DFT results

VSi2 (P6222), B on Si's site
functional: DFT (r2SCAN)
remark: not checked against measurements
formation energy relative to that of B's most stable site (extreme V-rich limit, where a native defect costs no energy): 0.00 eV
formation energy relative to that of B's most stable site (extreme Si-rich limit, where a native defect costs no energy): 0.98 eV
formation energy relative to that of B's most stable site (chemical potentials midway between their two extremes): 0.10 eV

Ag (Fm-3m), interstitial B
functional: DFT (PBEsol)
remark: not checked against measurements
formation energy relative to that of B's most stable site: 0.00 eV